Formula	Symmetry	Case	Theory	Remark	Result
TiC	Fm-3m	K migration by the vacancy mechanism, on Ti's site, paired with a vacancy of Ti	r2SCAN meta-GGA	not checked against measurements; an upper bound; a lower path may be missing; activation energies built on it missed their lab check	3D migration barrier 4.91 eV; highest saddle-point energy for solute jumps, relative to the most stable solute–vacancy pair 1.24 eV
diffusion of the pair of substitutional Al and a vacancy on Si sites along the Σ5 (310)[001] symmetric tilt grain boundary in fluorite NiSi2	-	-	r2SCAN meta-GGA	not checked against measurements; a lower path may exist	migration barrier along [001] 1.51 eV; migration barrier along [1-30] 1.71 eV; minimum migration barrier over directions, relative to the bulk value 0.07 eV; migration barrier in the easiest direction minus the bulk's, plus the segregation energy 0.53 eV
diffusion of the interstitial F along the coincidence interface of Si-terminated NiSi2(111) with Ti-terminated TiN(111)	-	coincidence-site match of 7:12 surface cells, θ = 10.9°, TiN strain -2.8%, -2.8%	r2SCAN meta-GGA	this method missed its lab check; an idealized interface	migration barrier along [-101] 1.90 eV; migration barrier along [1-21] 1.90 eV; minimum migration barrier over directions, relative to the bulk value 0.93 eV; migration barrier in the easiest direction minus the bulk's, plus the segregation energy -1.66 eV
TaN	P-62m, No. 189	vacancy-assisted vanadium migration, substitutional on the Ta site, paired with V_Ta	RPBE on r2SCAN geometries	not checked against measurements; activation energies built on it missed their lab check	in-plane migration barrier, (001) plane 3.76 eV; Em (3D), upper bound 4.56 eV; highest saddle-point energy for solute jumps, relative to the most stable solute–vacancy pair 2.50 eV